DFT results

Sr<sub>5</sub>Rh<sub>3</sub> (space group #193)
functional: r2SCAN meta-GGA
bulk resistivity times mean free path along the axis where the product is largest: 64.2 ×10⁻¹⁶ Ω m²